the barium tungsten copper oxide Ba2WCuO6 (I4/mmm) ((001) in-plane biaxial strain of +1%) was studied in hybrid DFT (HSE06), where its calculated band gap equals 2.95 eV.
Within DD-RSH-CAM, C6H13ClN2 (Cmc2_1) is found to have a calculated band gap of 8.48 eV.
Within r2SCANh, Sr3Fe3Si2SbO14 (P321) (spins parallel) is found to have a calculated band gap of 3.14 eV.
TaMo2 intermetallic (Fd-3m) was studied in HSEsol, where its calculated band gap equals 0.00 eV.
Within DFT (PBEsol), ordered Ti2Al0.5Ga0.5 (Cmmm) (lattice fixed to that of V4AlGa) is found to have a calculated band gap of 0.00 eV.
C2Cl2FNS (P2_12_12_1) was studied in rVV10, where its calculated band gap equals 3.47 eV.
Co4Ni (Immm) (-0.8% biaxial strain in the (100) plane) was studied in DFT (r2SCAN), where its calculated band gap equals 0.00 eV.
HgZn4S3Se2 (Imm2) was studied in DFT (r2SCAN), where its calculated band gap equals 1.42 eV.
TaAgCu intermetallic (P4/nmm) was studied in optB88-vdW, where its calculated band gap equals 0.00 eV.
Within HSE06+D3(BJ), C10H8Br2Cl2N2Pd (P-1) is found to have a calculated band gap of 4.19 eV.
Within GW (G0W0@PBE), ordered Ga0.5Al0.5As (P-4m2) (shear strain of +3.6% between the [100] and [001] directions) is found to have a calculated band gap of 1.58 eV.
Within DFT (r2SCAN), Ge2SiC (R3m) is found to have a calculated band gap of 0.00 eV.